D88 Zr₅Si₃, Mo_Zr (8-fold site), 1 in 20 by AM05 (remark: doubtful: it includes the strain energy of another functional's geometry) → energy of substitution 0.45 eV
ordered Mg₀.₂Zn₀.₈S₀.₈Se₀.₂ (Imm2), Li_Mg, 1 in 5 by HSE06 → energy of substitution 2.29 eV
6R-TaS2 (R3m), N substituting for S (site 1 of 4), 1 in 16 by BEEF-vdW (remark: doubtful: the cells may differ in a second way, such as a distortion that only some of them made, so their differences needn't come from the stated change) → energy of substitution 0.56 eV
ordered In₀.₂₅Ga₀.₃₇₅Al₀.₃₇₅Sb (P1), Te_Sb (site 6 of 8), 1 in 16 by PBEsol (remark: doubtful) → energy of substitution 0.09 eV